Calculations on germanium on the platinum site in In3Pt2 (P-3m1) (1/12 substitution) with DFT-HSE06 yield a D(E) averaged from about 0.4 eV below to about 0.4 eV above E_F of 0.235 states/eV per atom.